Calculated properties

LiAgB2S4 in I-4
functional: DFT-r2SCAN
orientationally averaged effective hole mass (harmonic average): 1.085 m₀
maximum zone-centre phonon frequency ω_max of the modelled cell: 664.3 cm^-1
mixing enthalpy with respect to I-42d LiBS2 and I-42d AgBS2: 2.547 meV/atom

Mg4RhCd in #123
functional: DFT-r2SCAN
lowest zone-centre optic mode frequency (negative when imaginary): 60.15 cm^-1